Simulation summary

When In1 S1 (Pnnm) is measured, the formation enthalpy is -138.1 kJ/mol, or -0.7157 eV/atom (298.15 K). r²SCAN predicts that In1 S1 [R-3m] has a formation energy of -0.6 eV per atom.